low quartz (silicon dioxide), As–C complex (As_Si–C_Si), charge +1, atom: O with 1 As at 1.62 Å, 1.6 Å from the defect by r2SCAN → Bader charge of O (ground state) -1.08 e, change in the Bader charge of O (from the perfect crystal) 0.54 e